Simulation summary

Compound	Symmetry	Case	Method	Remark	Result
Au3In	Fm-3m	-	LDA	-	DOS within ~0.2 eV of E_F 0.296 states/eV per atom; avg. Fermi velocity v_F 13.01 10⁵ m/s
C15b MgCu4Sn	-	-	LDA	-	DOS within ~0.2 eV of E_F 0.150 states/eV per atom
TaCrAlC	P-3m1	at 20 GPa	LDA	-	DOS within ~0.2 eV of E_F 0.377 states/eV per atom
La2RuSbO6	Fm-3m	-	GGA-PBE	-	DOS within ~0.2 eV of E_F 0.247 states/eV per atom
HfSnP2I2	Pm	-	PBE+D3(BJ)	-	DOS within ~0.2 eV of E_F 0.324 states/eV per atom
Sc2VN3	P-3m1	+3.6% uniaxial strain along [11-20]	LDA	-	DOS within ~0.2 eV of E_F 0.293 states/eV per atom; strain energy 16.62 meV/atom; stress along the uniaxial loading direction (positive for tension) 14.81 GPa
Fe2PBi	P-6m2	-	GGA-PBE	-	DOS within ~0.2 eV of E_F 1.230 states/eV per atom; avg. Fermi velocity v_F 2.012 10⁵ m/s; spin polarisation near the Fermi level -67.14 %; maximum local spin moment 1.151 μB
FeCo2Pt2	I4/mmm	-	WC	-	DOS within ~0.2 eV of E_F 0.897 states/eV per atom; spin polarisation near the Fermi level -57.44 %; maximum local spin moment 2.767 μB
LaReZn2	P4/mmm	-	r²SCAN	doubtful	DOS within ~0.2 eV of E_F 0.510 states/eV per atom
CaLaRu2O6	Fm-3m	-	GGA-PBE	-	DOS within ~0.2 eV of E_F 0.553 states/eV per atom; spin polarisation near the Fermi level -40.64 %; maximum local spin moment 1.024 μB
NbN	Fm-3m	-	r²SCAN	doubtful	DOS within ~0.2 eV of E_F 0.420 states/eV per atom
Pt4GeSi	C2/m	at 1.5 GPa	WC	-	DOS within ~0.2 eV of E_F 0.248 states/eV per atom
Zr3AlN	Cmcm	-	LAK	-	DOS within ~0.2 eV of E_F 0.493 states/eV per atom
Mo2Al	I4/mmm	on the lattice of Cr2Al	rVV10	-	DOS within ~0.2 eV of E_F 0.979 states/eV per atom; avg. Fermi velocity v_F 3.176 10⁵ m/s
A15 Cr3Ge	-	+2% biaxial strain in the (001) plane, other dimensions held	GGA-PBEsol	-	DOS within ~0.2 eV of E_F 0.830 states/eV per atom
ScGe	Cmcm	+1% biaxial strain in the (100) plane, other dimensions held	GGA-PBEsol	-	DOS within ~0.2 eV of E_F 0.515 states/eV per atom; avg. Fermi velocity v_F 4.361 10⁵ m/s; strain energy 2.439 meV/atom; mean in-plane stress σ_∥ (positive = tensile) 2.244 GPa
Cu3Co	P4/mmm	-	GGA-PBEsol	-	DOS within ~0.2 eV of E_F 0.841 states/eV per atom; avg. Fermi velocity v_F 3.047 10⁵ m/s; spin polarisation near the Fermi level -60.67 %; maximum local spin moment 1.350 μB
Sn4C3Ge	P3m1	-	GGA-PBEsol	-	DOS within ~0.2 eV of E_F 0.258 states/eV per atom
Sc4RuZnGa2	R-3m	-0.75% uniaxial strain along [0001]	GGA-PBE	-	DOS within ~0.2 eV of E_F 0.476 states/eV per atom
HfTiMo2N4	Pmm2	-	revPBE	-	DOS within ~0.2 eV of E_F 0.279 states/eV per atom
CaRu2HfO6	R32	-	SCAN	-	DOS within ~0.2 eV of E_F 0.843 states/eV per atom; maximum local spin moment 0.000 μB
Cr2WMoN4	P3m1	-3% biaxial strain in the (0001) plane	PW91	-	DOS within ~0.2 eV of E_F 0.524 states/eV per atom
LiNbF3	P63/mmc	-	LAK	-	DOS within ~0.2 eV of E_F 1.168 states/eV per atom
TaNbN2	C2/m	at 3 GPa	r²SCAN	-	DOS within ~0.2 eV of E_F 0.298 states/eV per atom